The neutral Ga vacancy (V_Ga) (site 2 of 5) in Ga5N3P2 [R3m] (30-atom supercell, referenced to the pure elements) was studied in GGA-PBEsol, where its E_f equals 4.7 eV.